First-principles data

[transition-state theory on rev-vdW-DF2//r2SCAN+rVV10] a-SiO2 with an OH site density of 4.1 sites/nm², reaction O-H* + MoCl5 → O-MoCl4* + HCl at a full inhibitor layer of acetic acid (bound by AcOH + OH* → C2H3O2* + H2O; 3.4 per nm²), lateral cell area 1.45 nm², under 10 Pa of gas (remark: not checked against measurements; one patch of a glass that a learned potential made; the slab has a lower form; with estimated vibrations): log10 of the net rate per site in s⁻¹ at 250 °C, ignoring competing reactions = -14.7, log10 of the net rate per site in s⁻¹ at 400 °C, ignoring competing reactions = -11.5, log10 of the net rate per site in s⁻¹ at 550 °C, ignoring competing reactions = -9.5